Within r²SCAN + spin-orbit coupling, ZrFe2Si2 (I4/mmm) is found to have a m$_{L}$(Fe) with spins along the c direction of 0.057 Bohr magnetons and a μ$_{orb}$ of Fe (spins ∥ a) of 0.061 Bohr magnetons.

cubic Mn$_{4}$MoSc (F$\bar{4}$3m) was studied in r²SCAN + spin-orbit coupling, where its orbital moment μ$_{L}$ of Mn for b-axis magnetisation equals 0.011 Bohr magnetons and its μ$_{orb}$ of Mn (spins ∥ a) equals 0.008 Bohr magnetons.

Within r²SCAN + spin-orbit coupling, hexagonal Ga$_{3}$FeSc$_{3}$Ge$_{2}$ (P$\bar{6}$2m) is found to have a m$_{L}$(Fe) with spins along the c direction of 0.054 Bohr magnetons and a μ$_{orb}$ of Fe (spins ∥ a) of 0.045 Bohr magnetons.

tetragonal Pt$_{6}$Rh$_{2}$Fe (P4$_{2}$/mnm) was studied in r²SCAN + spin-orbit coupling, where its m$_{L}$(Fe) with spins along the c direction equals 0.055 Bohr magnetons, its m$_{L}$(Rh) with spins along the c direction equals 0.018 Bohr magnetons, its Fe orbital moment for magnetization along [110] equals 0.067 Bohr magnetons and its Rh orbital moment for magnetization along [110] equals 0.033 Bohr magnetons.